monoclinic ZrO2 in #14, Au dopant on a Zr site, charge 0, spin 1/2, about C1 symmetry, nucleus: Zr with 7 O at 2.05 to 2.29 Å, 2.12 Å from the atom with the most spin | HSE06 (remark: this charge is never the stable one) | C_Q(⁹¹Zr) -16.8 MHz | asymmetry parameter η 0.69 | net unpaired spin inside the atomic Voronoi polyhedron -0.008 electrons | s-projected spin magnetization within the atom's PAW sphere -0.002 electrons | PAW-sphere p spin population of the atom -0.001 electrons | d contribution to the site's PAW-sphere spin magnetisation -0.008 electrons
ordered Hf0.5Zr0.5O2 in #7, Rh dopant on a Hf site, polar orthorhombic phase, Hf and Zr in alternate (001) planes, charge +1, spin 1, about C1 symmetry, nucleus: Zr with 7 O at 2.03 to 2.33 Å, 3.4 Å from the atom with the most spin | PBEsol on HSE06 geometries (remark: not checked against measurements; the sign means little, as η is near 1) | C_Q(⁹¹Zr) -25.7 MHz